Simulation summary

According to r²SCAN, tetragonal TbFe₄Al₉Si₆ in P4₂/nmc, no. 137 has a Si 3p orbital occupancy per atom of 2.8 and an occupied Si 3p band center relative to the Fermi level of -4.51 eV.
At the r²SCAN level, tetragonal Pd₂PtAl in I4/mcm, no. 140 shows a bare conduction-electron plasma energy E_p of 4.92 eV, a lowest plasmon energy of 17.56 eV, a plasmonic figure of merit −ε′/ε″ at 633 nm of 0.14, a solar absorptance at zero transmittance of 37 %, a luminous transmittance of a 10 nm thick film of 17 % and a width of the hyperbolic region of 0.00 eV.
At the r²SCAN level, tetragonal NbV₂Ga in P4/mmm, no. 123 shows a Nb 4d projected DOS at the Fermi level (states/eV per Nb atom) of 0.37, a V 3d projected DOS at the Fermi level (states/eV per V atom) of 0.28, a Ga 4s projected DOS at the Fermi level (states/eV per Ga atom) of 0.002 and a Ga 4p projected DOS at the Fermi level (states/eV per Ga atom) of 0.030.
According to r²SCAN, cubic Nb₂Rh₆B in Fm3̄m, no. 225 has a formation enthalpy of -0.6 eV per atom.